compound & space group & case & functional & remark & net spin magnetisation per cell [Bohr magnetons] & largest on-site spin moment [Bohr magnetons] \\
\hline
B24AuSi7 & Cm & dopants close together & LDA & doubtful & 0.181 & 0.015 \\
Sc2YN3 & Pmmn & C_N defect (next to 4 Sc and 2 Y), 2.78% C-doped & r2SCAN+rVV10 & doubtful: the moment doesn't fit the electron count, so bands are partly filled on this k-mesh & 0.644 & 0.238 \\
Hg2NBr & P63/mmc & S substituting for Br (11-fold site), 1 in 8 & r2SCAN & - & 1 & 0.791 \\
InAl5PAs5 & P3m1 & neutral In vacancy, 48-atom cell & LDA & - & 0.916 & 0.199 \\